Formula  Symmetry  Case  Method  Remark  Defect-induced thermal resistivity at room temperature [m K/kW]
beta-Si3N4  P63/m  H on N's site, 2c (on the threefold axis) N site, charge +2, no free-carrier scattering, 1e20 defects/cm³, averaged over directions  r2SCAN + T-matrix and Boltzmann transport  this method missed its lab check on dopants that give free carriers; the defect's scattering is probably a little low; this method makes the pure crystal's conductivity far too high; rough, as a distortion around the defect is nearly unstable  5.1